| formula | symmetry | case | method | remark | result |
|---|---|---|---|---|---|
| β-Si3N4(10-10) with 4.5 × 10¹⁴ NH2/cm² and 4.5 × 10¹⁴ NH/cm² | - | etch step (*N)2SiF2 + HF(g) + HF(g) → (*N)SiF3 + *NH + HF(g) (HF breaking the Si-N back bond, with a second HF as the proton's relay; once the site has reacted with 1 HF), 1.32 nm² cell | transition-state theory on HSE06-D3(BJ)//r2SCAN+rVV10 with a ωB97M-V cluster correction | r2SCAN+rVV10 missed its lab check on barriers; a higher saddle may lie on the way; a proton is already shared or passed in the adsorbed state | decadic logarithm of the barrier-crossing rate constant in s⁻¹ from the adsorbed state at 25 °C -22.0; decadic logarithm of the barrier-crossing rate constant in s⁻¹ from the adsorbed state at 250 °C -7.1; decadic logarithm of the barrier-crossing rate constant in s⁻¹ from the adsorbed state at 600 °C 0.8 |
| O interstitial in amorphous In-Ga-O (In:Ga = 1:2) | - | at a site where it rests at charge 0 as a peroxide ion, with O bonded to Ga at 1.95 Å, In at 2.25 Å, and O bonded to Ga at 1.97 Å, In at 2.30 Å | r²SCAN | a learned potential made the glass; not checked against measurements, and a related check on crystals missed; a single hole may be bound too weakly; one site in one model; includes a lasting rearrangement of the glass; a lower form of another sort isn't counted | effective two-electron correlation energy (U_eff) -0.69 eV |
| In-Ga-Zn oxide (amorphous, 10:1:1 metal atomic ratio) | - | O atom (bonded to 3 In and 1 Ga at 1.91 to 2.30 Å), defect-free, quenched sample 6 | HSE06 on r2SCAN geometries | such values missed their lab check; a learned potential made the glass | ¹⁷O QCC (C_Q) 3.45 MHz |
| Ti2AlC | P63/mmc | Pt migration by the vacancy mechanism, on Al's site, paired with a vacancy of Al | PBEsol on r2SCAN geometries | the same calculation in r2SCAN missed its lab check | E_a for diffusion at constant c_v 0.70 eV |
| oxygen vacancy (V_O) in the vicinity of the Al2O3/Al0.25Ga0.75N(0001) interface | - | 1.7 Å into the amorphous Al2O3 from interface 2, the N face, (000-1), of Al0.25Ga0.75N against Al2O3, total charge +1, reaction: H in the O vacancy → the vacancy + H on a nearby anion | HSE | one path at one site in one model; a higher saddle may be missing; not checked against measurements | forward barrier height 3.13 eV |
| Co(acac) adsorbed on Co/Si-terminated CoSi2(110) | - | acac: acetylacetonate | rev-vdW-DF2 | this method missed its lab check | ΔE_form (ref. Co(s), CH4(g), H2O(g), H2(g)) 3.11 eV |
| luzonite-type Ga0.75Al0.25As | - | Y(Al) defect, an ordered alloy, with the pure elements as reservoirs | r2SCAN with HSE06 band edges | not checked against measurements | ΔH_f (E_F = E_VBM + E_g/2) -0.03 eV; most stable charge state with the Fermi level at midgap 0.00 e |
| monoclinic HfO2 | P21/c | nearest-neighbor S(O)–Si(Hf) pair, charge +1, spin 1/2, on the O site with 4 Hf at a mean 2.20 Å, about C1 symmetry, nucleus: Si with 4 O at 1.66 to 1.83 Å and 1 S at 2.18 Å, part of the defect, 2.18 Å from the atom with the most spin | DD-PBE0 on HSE06 geometries | this charge is never the stable one | Voronoi spin population of the atom -0.005 electrons |
| the aqueous cleavage of the Si-N bond of Si(NH2)2(OH)-NH2 (a cluster model of silicon nitride) by F⁻ | - | 3 further explicit waters, etchant at 1 mol/L, associative path | DLPNO-CCSD(T)/CBS//B3LYP-D4 plus ωB97M-V/SMD solvation | this method missed its lab check | Gibbs free energy of the fourth intermediate (adduct) relative to the separated reactants at 25 °C 32.5 kJ/mol; Gibbs free energy at 25 °C of adduct intermediate Int5 referenced to the infinitely separated reactants 33.5 kJ/mol |
| BN | F-43m | interstitial Au, in the lowest form on its migration path | r²SCAN | not checked against measurements | relaxation volume in charge state +1 with the Fermi level at the valence band maximum 24.7 Å^3; relaxation volume in charge state +1 with the Fermi level at the conduction band minimum 25.2 Å^3 |
| 4H-SiC | - | nearest-neighbor Al(Si)–Cl(C) pair, 4H polytype, charge +1, spin 1/2, on the hexagonal site of C and the hexagonal site of Si, about Cs symmetry, nucleus: Cl with 3 Si at 2.24 to 2.48 Å and 1 Al at 2.30 Å, part of the defect, 2.48 Å from the atom with the most spin | PBEsol on HSE06 geometries | - | eQV_zz/h for ³⁵Cl 11.4 MHz; Voronoi spin population of the atom 0.022 electrons |
| clean monoclinic ZrO2(-111) slab | - | surface Zr atom (bonded to 6 O, and to F of the adsorbate; 1.1 Å below the adsorbate-free surface's top heavy atom) beside intact adsorbed XeF2, coverage 0.75 per nm² | r2SCAN ΔSCF on r2SCAN+rVV10 geometries | its lab check passed, but had no case like this; at best metastable, as a reacted form is lower; less sure for a transition metal in a compound | ΔBE(Zr 3d5/2) vs. the substrate peak 0.31 eV; initial-state component of the Zr 3d5/2 binding energy shift with respect to the substrate line 0.26 eV; Zr 3d5/2 core-level shift from the substrate line (final-state part only) 0.05 eV |
| rhombohedral Pb2ZrTiO6 | R3m | Pd(Pb) defect, on the 3a site with 9 O neighbours at a mean 2.77 Å, with the pure elements as reservoirs | HSE | a lower state may be missing; a hybrid suits this metal reservoir poorly; not checked against measurements | E_form at the VBM (q = -2) 6.99 eV |
| In-Ga-Zn oxide (amorphous, 4:1:1 metal atomic ratio) | - | O atom (bonded to 2 In and 1 Ga; 3.98 Å from the defect) at an O vacancy holding one H (charge +1; as H on metal; the missing O was bonded to 4 In; nearest metals In at 2.1 Å, In at 2.2 Å, In at 2.3 Å, In at 2.8 Å and In at 3.8 Å) | r²SCAN | such values missed their lab check; a learned potential made the glass | ¹⁷O QCC (C_Q) 5.35 MHz; EFG asymmetry parameter η 0.36 |
| H2O2 on Ir(111) with 7.8 preadsorbed CO per nm² | - | 1.03 nm² cell | optB88-vdW//rev-vdW-DF2 | the same calculation in rev-vdW-DF2 missed its lab check on clean surfaces; it binds differently on the clean surface | adsorption energy penalty vs. the clean surface (positive = weaker binding) 0.22 eV |
| an O vacancy with added H near the interface of amorphous La2O3 on amorphous HfO2 | - | 0.5 Å into the amorphous HfO2 from interface 1 | HSE | one site in one model; not checked against measurements | H binding energy relative to interstitial H 3.5 Å into a-HfO2, positive if bound, E_F at the CBM of a-La2O3 -0.68 eV |
| N2H4 adsorbed on Mo(110) precovered with 5.3 I per nm² | - | 1.12 nm² cell | rev-vdW-DF2 | - | nearest-neighbour N_ads–Mo_surf distance 2.27 Å; longest N-H bond length in the adsorbate 1.04 Å; d_N–N of the adsorbed species 1.47 Å |
| hydroxylated α-Al2O3(1-102) surface with 4.1 terminal and 4.1 bridging OH groups per nm² | - | band of the bend of OH bonded to three Al (the lower in wavenumber of 2 such; 3 modes per cell) at the reacting site before the step O-H* + SiMe3(NMe2) → O-SiMe3* + HNMe2, 1.2 nm² cell | GGA-PBEsol | not checked against measurements | IR intensity per cell with the field normal to the surface 23 km/mol |
| cubic Sc2O3 | Ia-3 | H(i) defect, net spin 0 μB at charge +1 and 1 μB at charge 0 | HSE | one charge is never the lowest (negative U); the carrier changes its orbital on the way; one vibration describes it poorly; from an extrapolated curve; such barriers missed their lab check, and real ones can be far lower | classical electron capture barrier at charge +1 from the configuration coordinate diagram 0.98 eV; Marcus barrier for electron capture in charge state +1 0.92 eV; non-radiative hole-capture barrier by Marcus theory, starting from charge state 0 0.07 eV |
| free-standing (001) slab of monoclinic (P21/c) ZrO2 with 6 cation layers | - | 2×1 cell, bare, doped with 1 La for Zr and 1 interstitial H per 54 Å² cell, dopants in the second cation layer | one-shot HSE06 on r2SCAN+rVV10 orbitals and geometries | the same calculation in r2SCAN+rVV10 missed its lab check | segregation energy E_seg relative to the centre of the film (negative if favourable) -0.957 eV per La |
| anatase TiO2 | I41/amd | V(Ti) defect, net spin 0 μB at charge -2 and 1 μB at charge -3, in a metastable form at charge -2 | HISS | one charge is never the lowest (negative U); this method missed its lab check | charge-state transition level (-3/-2) referenced to the VBM 2.03 eV; charge-state transition level (-3/-2) under the CBM 2.44 eV |
| Th diffusion along the coincidence interface of Ir(111) with N-terminated wurtzite AlN(000-1) | - | matched at 4:3 surface cells, rotated by 30°, AlN strained by 1% and 1% | GGA-PBEsol | the same calculation in r2SCAN missed its lab check; an idealized interface; may depend on the cell's width | total activation energy for diffusion along [-101] 2.74 eV; total activation energy for diffusion along [1-21] 2.74 eV; activation energy difference relative to bulk diffusion, along the easiest direction -0.64 eV; Q_gb,min − Q_bulk + E_seg -4.99 eV |
| SiO2 on Si0.5Ge0.5(001) strained to Si | - | Si dangling bond (backed by two Si and one Ge, a centre of the Pb family) near the interface, 0.9 Å into the Si0.5Ge0.5 from interface 1, total charge 0, reaction: Si-H + HF → Si-F + H2 | HSE06 + transition-state theory with a kT/h prefactor | one path at one site in one model; not checked against measurements | log10(k_f/s⁻¹) with zero-point energy correction at 125 °C -5.7; log10(k_f/s⁻¹) with zero-point energy correction at 400 °C 2.1 |
| Ti | P63/mmc | free-standing 1.39 nm thick (0001) film, 6 atomic layers | RPBE on rescaled r2SCAN geometries | functionals differ widely on its moments | N(E_F) 1.19 states/(eV atom) |